DFT results

Crystal	Space group	Theory	Heat of formation [eV per atom]	experiment
CaO4Rh2	Pnma	DFT-r2SCAN	-1.66	-
CsO2Tl	R-3m	DFT-r2SCAN	-1.05	-
cubic Li2S	-	DFT-r2SCAN	-1.51	formation enthalpy -445.6 kJ/mol
O12Pr5Ru2	C2/m	DFT-r2SCAN	-2.84	-